DFT results

H-terminated Si(001)-(2×1) under −1.5% biaxial strain, neutral Sb atom on Si's site, 2.29 nm² supercell; rev-vdW-DF2//r²SCAN+rVV10 (remark: r2SCAN+rVV10 missed its lab check; a state is metallic, and so sensitive to the k-mesh); segregation energy from the ninth atomic layer to the sixth atomic layer (negative if favourable): -0.01 eV; segregation energy from the ninth atomic layer to the top atomic layer, with that site's H gone to the gas as ½ H2 (negative if favourable): -1.27 eV
H-terminated Si(001)-(2×1) under −1.5% in-plane strain, neutral Ge atom on Si's site, 2.29 nm² surface cell; HSE06-D3(BJ)//r²SCAN+rVV10 (remark: r2SCAN+rVV10 missed its lab check); ΔE_seg (L9 → L6), <0 favourable: 0.00 eV
H-terminated Si(001)-(2×1) under −3.0% in-plane strain, neutral C atom on Si's site, 2.22 nm² surface cell; r²SCAN+rVV10 (remark: this method missed its lab check); ΔE_seg (L9 → L6), <0 favourable: -0.03 eV
Cl-covered Ge(001)-2×1, neutral In atom on Ge's site, 1.28 nm² cell; r²SCAN+rVV10 (remark: this method missed its lab check); ΔE_seg (L9 → L6), <0 favourable: -0.02 eV; segregation energy from the ninth atomic layer to the top atomic layer, with that site's Cl gone to the gas as ½ Cl2 (negative if favourable): 1.35 eV